Calculated properties

1. Sr4Zn3Ga (Pm, #6): r2SCAN crystallographic density Dx 4.09 g cm⁻³, energy above the convex hull of competing phases 7 meV atom⁻¹, cohesive energy (E_coh) 2.08 eV per atom, total DOS at the Fermi energy 0.70 per eV per atom
2. LaRu4P12 (Im-3): r2SCAN crystallographic density Dx 5.75 g cm⁻³, energy above the convex hull of competing phases -9 meV atom⁻¹, cohesive energy (E_coh) 4.88 eV per atom, total DOS at the Fermi energy 0.26 per eV per atom